With r2SCAN, we obtain for Sr3YScAs4 in P4/nmm, no. 129 a total magnetic moment per atom of 0.00 Bohr magnetons per atom.